First-principles data

Compound & Space group & System & Theory & Result & experimental value \\
\hline
Na2ZnGeO4 & Pc & - & r2SCAN meta-GGA & calculated density 3.89 g/cm³; ΔE vs. competing phases -20 meV per atom; cohesive energy 4.25 eV per atom & - \\
TiAu intermetallic & P4/nmm & - & r2SCAN meta-GGA & calculated density 11.97 g/cm³; ΔE vs. competing phases 64 meV per atom; cohesive energy 4.47 eV per atom; density of states at the Fermi level 0.70 per eV per atom & - \\
zinc titanium oxide (Zn2TiO4) & I-42d & - & r²SCAN+rVV10 & calculated density 4.63 g/cm³; ΔE vs. competing phases 67 meV per atom; cohesive energy 5.14 eV per atom & Zn2TiO4 (spinel, Fd-3m): density 5.32 g/cm³ (X-ray density) \\
Ba4La2Fe3GaO12F2 & P4mm & - & r²SCAN+U & calculated density 6.33 g/cm³; ΔE vs. competing phases 14 meV per atom & - \\
strontium calcium oxide (Sr4CaO5) & C2/m & - & r2SCAN meta-GGA & calculated density 4.74 g/cm³; ΔE vs. competing phases 19 meV per atom; cohesive energy 5.34 eV per atom & - \\
K3Sc3PoSe5 & Cm & - & r2SCAN meta-GGA & calculated density 4.30 g/cm³; ΔE vs. competing phases 20 meV per atom; cohesive energy 4.21 eV per atom & - \\
silver fluoride (Ag3F) & P63/mcm & - & r²SCAN+D3 & calculated density 9.23 g/cm³; ΔE vs. competing phases 116 meV per atom; density of states at the Fermi level 0.16 per eV per atom & - \\
indium hafnium sulfide (InHf3S6) & C2/m & - & r²SCAN+rVV10 & calculated density 5.62 g/cm³; ΔE vs. competing phases 41 meV per atom; cohesive energy 5.70 eV per atom; density of states at the Fermi level 0.27 per eV per atom & - \\
Sr2Pt2Al & P21/c & - & r2SCAN meta-GGA & calculated density 8.23 g/cm³; ΔE vs. competing phases 8 meV per atom; cohesive energy 4.67 eV per atom; density of states at the Fermi level 0.42 per eV per atom & - \\
ThRe2N6 & C2/m & no spin & r²SCAN+rVV10 & calculated density 9.28 g/cm³; cohesive energy 6.08 eV per atom & - \\
gold molybdenum oxide (Au2MoO4) & P42/mcm & - & r2SCAN meta-GGA & calculated density 8.16 g/cm³; ΔE vs. competing phases 134 meV per atom; cohesive energy 4.49 eV per atom & - \\
cesium neodymium scandium telluride (Cs2NdScTe4) & Pmma & - & r2SCAN meta-GGA & calculated density 5.11 g/cm³; ΔE vs. competing phases 18 meV per atom & - \\
KSc4ZrOsIr3Au2 & P4mm & - & DFT (PBEsol) & calculated density 11.10 g/cm³; ΔE vs. competing phases 76 meV per atom; density of states at the Fermi level 0.34 per eV per atom & - \\
magnesium tungsten nitride (MgW2N4) & Pnnm & - & r2SCAN meta-GGA & calculated density 9.47 g/cm³; ΔE vs. competing phases 230 meV per atom; cohesive energy 5.84 eV per atom; density of states at the Fermi level 0.46 per eV per atom & - \\
zinc aluminum chromium sulfide (ZnAlCrS4) & P4122 & - & r2SCAN meta-GGA & calculated density 3.62 g/cm³; ΔE vs. competing phases -4 meV per atom; cohesive energy 4.05 eV per atom & - \\
strontium zinc silicide (Sr2ZnSi) & P21/m & - & r2SCAN meta-GGA & calculated density 3.78 g/cm³; ΔE vs. competing phases 30 meV per atom; cohesive energy 2.83 eV per atom; density of states at the Fermi level 0.10 per eV per atom & - \\
Pb5HfSi4O15 & P1 & - & r2SCAN meta-GGA & calculated density 6.36 g/cm³; ΔE vs. competing phases 82 meV per atom; cohesive energy 5.64 eV per atom & - \\
rubidium thulium hafnium selenide (RbTmHfSe4) & P-1 & - & r²SCAN+rVV10 & calculated density 5.68 g/cm³; ΔE vs. competing phases -13 meV per atom & - \\
Ti4Co9Al3 intermetallic & I4/mmm & - & r2SCAN meta-GGA & calculated density 6.76 g/cm³; ΔE vs. competing phases 25 meV per atom; cohesive energy 4.98 eV per atom; density of states at the Fermi level 0.31 per eV per atom & - \\
Ga2Al7 intermetallic & P-3m1 & - & r2SCAN meta-GGA & calculated density 3.73 g/cm³; ΔE vs. competing phases 40 meV per atom; cohesive energy 3.38 eV per atom; density of states at the Fermi level 0.39 per eV per atom & - \\
lithium beryllium oxide (Li6Be2O5) & P-1 & - & r2SCAN meta-GGA & calculated density 2.14 g/cm³; cohesive energy 4.69 eV per atom & - \\
SrTa19Ru10 intermetallic & P4/mmm & - & r2SCAN meta-GGA & calculated density 14.85 g/cm³; ΔE vs. competing phases 85 meV per atom; cohesive energy 7.46 eV per atom; density of states at the Fermi level 0.67 per eV per atom & - \\
LiAgCdSiS4 & I-4 & - & r²SCAN+rVV10 & calculated density 3.79 g/cm³; ΔE vs. competing phases -3 meV per atom; cohesive energy 3.76 eV per atom & - \\
Pb(CO3)2 & R-3 & - & r2SCAN meta-GGA & calculated density 4.79 g/cm³; ΔE vs. competing phases 101 meV per atom; cohesive energy 5.06 eV per atom & - \\